Compound  Case  Functional  Remark  Binding energy E$_{b}$ of the silicon 2p3/2 level with respect to the vacuum level of the surface without adsorbates (calibrated to one measured line) [eV]  ΔE$_{B}$(Si 2p3/2) relative to the substrate line [eV]
β-Si$_{3}$N$_{4}$ (10$\bar{1}$0) surface without adsorbates  surface Si atom (bonded to 3 N, and to Cl of the adsorbate; 0.4 Å above the adsorbate-free surface's top heavy atom; one of 2 alike) beside intact adsorbed HfCl4, surface coverage 0.76 nm⁻²  PBEsol ΔSCF on r2SCAN+rVV10 geometries  its lab check passed, but had no case like this; partly dissociated, with a bond stretched by over 18%; at best metastable, as a reacted form is lower  108.28  1.01
(2×1)-reconstructed Si(100) surface with each dimer atom capped by one H  surface Si atom (bonded to 3 Si, and to Mn of the adsorbate; 0.1 Å above the adsorbate-free surface's top heavy atom) beside the adsorbed product of the step Si-H* + MnCp2 → Si-Mn(C5H5)* + CpH, surface coverage 0.85 nm⁻²  HSE06 ΔSCF on r2SCAN+rVV10 geometries  its lab check passed, but had no case like this; the product may have lower forms  103.64  -0.27